Computed values

trigonal S1 Sb1 (P-3m1, no. 164) / Boltzmann transport with scattering in proportion to the density of states (r2SCAN's bands fitted to HSE06's, with spin-orbit coupling) / undoped Seebeck coefficient at 300 K (scattering rate proportional to the DOS): -159 uV/K / Seebeck coefficient at 300 K and an electron concentration of 10²⁰ cm⁻³ with a scattering rate proportional to the density of states: -48 uV/K / Seebeck coefficient at 300 K and a hole concentration of 10²⁰ cm⁻³ (scattering rate proportional to the DOS): 27 uV/K
Sr3Bi2O (Cmcm) / Boltzmann transport with scattering in proportion to the density of states (r2SCAN's bands fitted to HSE06's, with spin-orbit coupling) / undoped Seebeck coefficient at 300 K (scattering rate proportional to the DOS): 12 uV/K / Seebeck coefficient at 300 K and an electron concentration of 10²⁰ cm⁻³ with a scattering rate proportional to the density of states: 15 uV/K / Seebeck coefficient at 300 K and a hole concentration of 10²⁰ cm⁻³ (scattering rate proportional to the DOS): 10 uV/K
rhombohedral Bi1 Pb1 Sb1 Te1 (R3m, no. 160), temperature: 300, bands: hse06 / Boltzmann transport with scattering in proportion to the density of states (r2SCAN's bands fitted to HSE06's, with spin-orbit coupling) / undoped Seebeck coefficient at 300 K (scattering rate proportional to the DOS): 16 uV/K